{"formula": "GaAs doped to 10^20.7 cm⁻³ with zinc and grown at 900 °C with the anion chemical potential a fraction 0.9 of the way from the anion-poor to the anion-rich limit", "xc": "VASP (PBEsol)", "remark": "in holes, at the solubility limit", "log10 doping limit (cm⁻³)": 20.81}
{"formula": "trigonal SrZrTeO6", "sg": "#149", "xc": "r2SCAN+rVV10", "total magnetic moment per atom [Bohr magnetons per atom]": 0.0}
{"formula": "tetragonal KH4F5", "sg": "#121", "xc": "r2SCAN+rVV10", "mass density [g/cm3]": 1.87, "decomposition energy (negative if stable) [meV per atom]": 31, "energy of cohesion [eV/atom]": 3.47, "expt.": "KH4F5 (scheelite type, I41/a): density 1.7 g/cm³ (single crystal, X-ray density, single-crystal X-ray diffraction)"}
{"formula": "orthorhombic TaRuP", "sg": "#62", "xc": "DFT-r2SCAN", "total magnetic moment per atom [Bohr magnetons per atom]": 0.0}
{"formula": "GdCoP2", "sg": "P4/nmm", "xc": "DFT-r2SCAN", "average volume per atom [A^3/atom]": 17}
{"formula": "Ge-containing Si(001) at −3.5% strain in equilibrium with a reservoir of I at Δμ = −0.5 eV", "xc": "VASP (PBE)", "surface free energy [J/m²]": 0.955, "average surface stress τ_avg [N/m]": -0.677, "distance in Δμ to the closest phase boundary [eV]": 0.16, "segregation energy ΔE_seg [eV]": -0.156}
{"formula": "hexagonal BaPdAs", "sg": "#194", "case": "(10-12) slab", "xc": "DFT-r2SCAN", "work function Φ [eV]": 3.4}
{"formula": "F–Ti pair in polar HfO2 with F on a 3-fold site for Δμ(O) = −4 eV", "xc": "VASP (HSE06 single points, Freysoldt)", "first-electron trap depth [eV]": 2.87, "structural relaxation energy associated with the first electron [eV]": 0.884, "binding energy (BE) [eV]": 0.0523}